formula  case  functional  remark  interatomic distance between bonded S and F atoms [Å]  length of the S-Si bond to the substrate [Å]  length of the S-Co bond to the substrate [Å]  height along the surface normal, measured from the adsorbate-free slab's topmost heavy atom [Å]
clean CoSi2(111) surface with Si–Co–Si trilayer termination  S atom (in FS; bonded to F, and to Si and Co of the surface) of reacted SF4 (split into FS (on Co and Si) and 3 × F (on Si)), coverage 0.91 per nm²  r2SCAN+rVV10  other products may be lower  1.65  2.18  2.18  1.6